First-principles data

According to r²SCAN ΔSCF, an O atom (neighbours Ga at 1.83 Å (which has 4 O), In at 2.10 Å (5 O), In at 2.16 Å (5 O)) in amorphous In-Ga-Zn oxide (In:Ga:Zn = 1:2:1) (defect-free, quenched sample 7) (remark: not checked against measurements; a learned potential made the glass) has a core-level O 1s binding-energy shift (relative to its element's mean in the defect-free film) of -0.20 eV.

According to r²SCAN, a free-standing 1.86 nm thick (100) film of ScAl [Pm-3m] (11 atomic layers, both faces Al-terminated) (remark: this method missed its lab check on elements' work functions) has a work function of 3.83 eV.

According to RPBE//rev-vdW-DF2, the reaction AlCl3* → AlCl2* + Cl* on Al-terminated θ-CuAl2(001) precovered with 3.8 (Cp) per nm² (simulation cell of 1.83 nm² in the surface plane) (remark: the surface itself rearranges; the layer rearranges into a higher form than its reference, and a lower one may exist; the search may have missed a lower arrangement of the layer; only an estimate, as no saddle converged) has an activation barrier from the adsorbed reactant of 2.16 eV.

According to r²SCAN, Zr on Hf's site next to interstitial Cu in monoclinic HfO2 [P21/c] (charge -1, atom: Zr with 7 O at 2.12 to 2.30 Å and 1 Cu at 2.58 Å, part of the defect) has a Bader charge of Zr (ground state) of 2.43 e.